Calculated properties

| Compound | Space group | Case | Functional | Calculated energy gap [eV] |
|---|---|---|---|---|
| Mo2S3Se | - | sheet, -2.4% biaxial strain in its plane | HSE06@PBE | 2.21 |
| WMoO4 | No. 8 | P = 3 GPa | DFT (r2SCAN) | 0.90 |